crystal; space group; theory; result
tetragonal SrRu2GeAs; No. 107; r2SCAN meta-GGA; energy of formation -0.67 eV/atom
hexagonal PaPt2Al; No. 194; r2SCAN meta-GGA; "nearest neighbours (Pt–Al) 2.64 Å; nearest neighbours (Pa–Pt) 2.95 Å"
monoclinic Ni4Pd2Pt3; No. 12; r2SCAN meta-GGA; states at Fermi level with spin-orbit coupling 1.15 per eV per atom
orthorhombic Sc6Ag5Sn; No. 71; r2SCAN meta-GGA; "width of hyperbolic range 0.00 eV; mean interband ε2 from 800 to 2500 nm 19"